Simulation summary

HfZrSiGeO8 (I-4m2) (+2.4% biaxial strain in the (001) plane) was studied in HSE06@PBE, where its calculated energy gap equals 6.44 eV.